Simulation summary

r²SCAN predicts that a vacancy of N next to interstitial H in BN (F-43m) (charge 0, C3v symmetry, local vibrational mode: the only one, mainly a stretch of B-H) has a harmonic wavenumber of 3234 cm-1, a harmonic wavenumber (D in place of the defect's H) of 2370 cm-1 and a harmonic wavenumber (¹⁰B in place of ¹¹B at a B 1.10 Å from the defect's H) of 3245 cm-1.

r²SCAN+rVV10 predicts that the band of the Si-H stretch of SiH bonded to three Si (mixed with the Ge-H stretch of GeH3 bonded to Si; 3 modes per cell) at the reacting site after the step Ge2H6(g) → GeH3* + GeH3* (at two bonded surface atoms (bare Si and bare Ge)) on otherwise H-covered Si(110) (1.3 nm² cell) (remark: the product may have lower forms) has a harmonic wavenumber (intensity-weighted mean) of 2155 cm-1, an anharmonic wavenumber (Morse estimate) of 2077 cm-1 and a harmonic wavenumber with D in place of H of 1543 cm-1.

RPBE at r²SCAN's lattice predicts that Si-site Mg adjacent to Si-site Sc in 4H-silicon carbide (4H polytype, charge -1, Cs symmetry, local vibrational mode: the 2nd highest of 3, mostly of atoms other than the defect's Mg, in a phonon gap) (remark: its lab check passed, but had no case like this; the ground state's spin is unsure) has a harmonic wavenumber of 671 cm-1.

r²SCAN+rVV10 predicts that the band of the torsion of CH3 bonded to N (mixed with the antisymmetric Hf-N stretch of N bonded to two C and Hf; rock of CH3 bonded to N; one mode per cell) at the reacting site before the step O-H* + O-Hf(C5H5)(NMe2)2* → (O)2Hf(C5H5)(NMe2)* + HNMe2 (earlier: HfCp(NMe2)3 binds at O-H and loses NMe2 as HNMe2) on SiO2 (amorphous, surface OH: 4.1 nm⁻²) (1.5 nm² cell) (remark: such values missed their lab check in r2SCAN+rVV10; one small patch, and a learned potential made the glass) has a harmonic wavenumber of 341 cm-1 and a harmonic wavenumber with D in place of H of 299 cm-1.

PBEsol predicts that the band of the symmetric Ga-N stretch of N bonded to three Ga and Hf (mixed with the skeletal bend at Ga bonded to four N; 2 modes per cell) at the reacting site after the step Hf(NMe2)4 → Hf(NMe2)3* + NMe2* on GaN(10-10) (bare) (1.0 nm² cell) (remark: the product may have lower forms) has a harmonic wavenumber (intensity-weighted mean) of 429 cm-1.

PBEsol predicts that the band of the skeletal bend at CH bonded to two C and Ru (mixed with the C-C stretch of CH bonded to two C and Ru; the highest in wavenumber of 3 such; one mode per cell) at the reacting site after the step Ru(EtCp)2 → C14H17Ru* + H* (Ru(EtCp)2 dissociates at a C-H bond of an ethyl's CH3) on Ir(111), with a quarter layer of O in fcc hollows (2×2) (1.0 nm² cell) (remark: such values missed their lab check in r2SCAN+rVV10; the product may have lower forms) has a harmonic wavenumber of 887 cm-1.

RPBE at r²SCAN's lattice predicts that Ga-site Be adjacent to As-site S in gallium arsenide (GaAs) (charge 0, C3v symmetry, local vibrational mode: the highest of 2, 2-fold degenerate) has a harmonic wavenumber (64-site cell, one k-point) of 500 cm-1.

r²SCAN+rVV10 predicts that the band of the Al-N stretch of NH2 bonded to Al (4 modes per cell) at the reacting site after the step N-H* + N-Hf(NH2)3* → (N)2Hf(NH2)2* + NH3 (earlier: HfCl4 binds at N-H and loses Cl as HCl, then NH3 replaces the grafted group's Cl with NH2, releasing HCl (three times)) on NH2/H-terminated AlN(10-10) (one NH2 on each surface Al, one H on each surface N) (0.9 nm² cell) (remark: the product may have lower forms) has a harmonic wavenumber (intensity-weighted mean) of 749 cm-1 and a harmonic wavenumber with D in place of H of 718 cm-1.

r²SCAN+rVV10 gives the band of the antisymmetric N-C stretch of CH3 bonded to N (one mode per cell) at the reacting site after the step N-Hf(NH2)(NMe2)2* + NH3 → N-Hf(NH2)2(NMe2)* + HNMe2 (earlier: Hf(NMe2)4 binds at N-H and loses NMe2 as HNMe2, then NH3 replaces the grafted group's NMe2 with NH2, releasing HNMe2) on β-Si3N4(0001) with surface densities of 6.0 nm⁻² for NH2 and 6.0 nm⁻² for NH (1.5 nm² cell) (remark: such values missed their lab check in r2SCAN+rVV10; the product may have lower forms) a harmonic wavenumber of 1171 cm-1.

r²SCAN+rVV10 gives a gain peak (mostly the symmetric C-H stretch of CH3 bonded to C) in the infrared difference spectrum (after less before, reacting groups only, field normal to the surface, 20 cm-1 line width) of the step Ru(dmbd)(CO)3 → Ru(dmbd)(CO)2* + CO* (dmbd = 2,3-dimethylbutadiene) on bare W(110) (1.1 nm² cell) (remark: such values missed their lab check in r2SCAN+rVV10; the product may have lower forms) a harmonic wavenumber of 3003 cm-1.

r²SCAN+rVV10 predicts that the band of the O-H stretch of OH bonded to two Al (3 modes per cell) at the reacting site after the step O-H* + (O)2MoF4* → (O)3MoF3* + HF (earlier: MoF6 binds at O-H and loses F as HF, then the grafted group loses F as HF to another O-H) on hydroxylated α-Al2O3(0001) (15.3 bridging OH/nm²) (1.4 nm² cell) (remark: such values missed their lab check in r2SCAN+rVV10; the product may have lower forms) has a harmonic wavenumber (intensity-weighted mean) of 3806 cm-1, an anharmonic wavenumber (Morse estimate) of 3619 cm-1 and a harmonic wavenumber with D in place of H of 2770 cm-1.

PBEsol at r²SCAN's lattice predicts that Ti-site Al adjacent to a H interstitial in antiferrodistortive strontium titanate (charge 0, C1 but nearly Cs symmetry, local vibrational mode: the 3rd highest of 3, a bend or wag of H across its bond to O) (remark: the perfect host has unstable modes in r2SCAN; may lie within the host's longitudinal optical band) has a harmonic wavenumber of 901 cm-1.

r²SCAN gives Se-site O adjacent to a missing W atom in 2H-tungsten diselenide (P63/mmc) (2H polytype, at the measured lattice, charge -1, Cs symmetry, local vibrational mode: the 2nd highest of 4, an asymmetric W-O-W stretch) (remark: the ground state's spin is unsure) a harmonic wavenumber of 466 cm-1 and a harmonic wavenumber (¹⁸O in place of ¹⁶O at the defect's O) of 441 cm-1.

RPBE at r²SCAN's lattice predicts that Ge-site Si adjacent to Ge-site Si in α-quartz germanium dioxide (charge 0, C1 symmetry, local vibrational mode: the 3rd highest of 16) (remark: its lab check passed, but had no case like this; may lie within the host's longitudinal optical band) has a harmonic wavenumber of 982 cm-1.

PBEsol gives the band of the O-C stretch of CH3 bonded to O (one mode per cell) at the reacting site before the step OMe* → H2C=O* + H* (earlier: OMe is adsorbed alone) on bare ruthenium (0001) substrate (1.0 nm² cell) (remark: such values missed their lab check in r2SCAN+rVV10) a harmonic wavenumber of 1004 cm-1.

PBEsol at r²SCAN's lattice gives La-site Si adjacent to an O self-interstitial in A-type lanthanum oxide (charge -1, at a 4-fold site of O, C1 but nearly Cs symmetry, local vibrational mode: the 2nd highest of 5) (remark: its lab check passed, but had no case like this; the structure may be metastable in r2SCAN) a harmonic wavenumber of 772 cm-1.

rev-vdW-DF2 predicts that the band of the bend of OH bonded to three Mo (the higher in wavenumber of 2 such; one mode per cell) at the reacting site before the step OH* → O* + H* (earlier: OH is adsorbed alone) on bare molybdenum (110) substrate (1.1 nm² cell) (remark: such values missed their lab check in r2SCAN+rVV10) has a harmonic wavenumber of 586 cm-1.

RPBE at r²SCAN's lattice gives Zr-site Si adjacent to Zr-site Si in m-zirconia (charge 0, C1 symmetry, local vibrational mode: the 2nd highest of 3) (remark: its lab check passed, but had no case like this) a harmonic wavenumber (72-site cell, one k-point) of 861 cm-1.

HSE06 at r²SCAN's lattice predicts that a H interstitial in fluorite calcium fluoride (charge +1, D2h symmetry, local vibrational mode: the 2nd highest of 3, a bend or wag of H across its bonds to F and F) has a harmonic wavenumber of 1654 cm-1.

RPBE gives B on Ge's site next to Si on Ge's site in diamond-cubic Ge (Fd-3m) (at the measured lattice, charge -1, C3v symmetry, local vibrational mode: the highest of 4, mainly a stretch of Si-B) a harmonic wavenumber (64-site cell, one k-point) of 609 cm-1.

r²SCAN gives O-site F adjacent to a H interstitial in cubic scandium oxide (Ia-3) (charge 0, C1 symmetry, local vibrational mode: the highest of 3) a harmonic wavenumber of 1398 cm-1, a harmonic wavenumber (80-site cell, one k-point) of 1422 cm-1 and a harmonic wavenumber (D in place of the defect's H) of 1001 cm-1.

r²SCAN+rVV10 predicts that the band of the Hf-O stretch of O bonded to Hf and Si (mixed with the Si-O stretch of O bonded to Hf and Si; motion of the slab's own bonds; one mode per cell) at the reacting site after the step O-H* + HfCl4 → O-HfCl3* + HCl on Si0.5Ge0.5(100) in which the dimer Si carries OH and the dimer Ge carries H, alternating sides along the row (1.2 nm² cell) (remark: one random arrangement of the alloy; the product may have lower forms) has a harmonic wavenumber of 458 cm-1 and a harmonic wavenumber with D in place of H of 473 cm-1.

rev-vdW-DF2 predicts that the band of the bend of OH bonded to Al and In (the lower in wavenumber of 2 such; 2 modes per cell) at the reacting site after the step O-H* + AlMe3 → O-AlMe2* + CH4 on InGaZnO4 (amorphous, surface OH: 6.9 nm⁻²) (1.2 nm² cell) (remark: such values missed their lab check in r2SCAN+rVV10; one small patch, and a learned potential made the glass; the product may have lower forms; less sure, as it couples to atoms that were held) has a harmonic wavenumber (intensity-weighted mean) of 382 cm-1.

r²SCAN gives C on O's site next to interstitial H in HfO2 (Pca21) (charge +3, at a 3-fold site of O, C1 symmetry, local vibrational mode: the 3rd highest of 5, a bend or wag of H across its bond to C) a harmonic wavenumber of 1203 cm-1 and a harmonic wavenumber (¹³C in place of ¹²C at the defect's C) of 1194 cm-1.